First-principles data

zincblende gallium arsenide, B_Ga–V_As, spin-polarized, total moment 0 μB at charge state +1 and 1 μB at charge state 0, not the lowest-energy structure but a metastable one at charge state 0 | DD-r2SCAN (remark: such values missed their lab check) | spectral width of the emission at T = 0 K (e⁻ capture, initial q = +1): 0.12 eV | emission FWHM at 0 K for hole capture in charge state 0: 0.18 eV
c-silicon, Sn_Si–Nᵢ, spin-polarized, total moment 1 μB at charge state 0 and 0 μB at charge state -1, not the lowest-energy structure but a metastable one at charge state 0 | r²SCAN (remark: such values missed their lab check) | emission FWHM at 0 K for hole capture in charge state -1: 0.13 eV